compound	symmetry	theory	small-sphere absorption in water over the 400–700 nm range [μm²/μm³]	small-sphere absorption in water over the 700–1350 nm range [μm²/μm³]
orthorhombic NiMo2WB3	Cmcm, #63	r2SCAN	12	4.0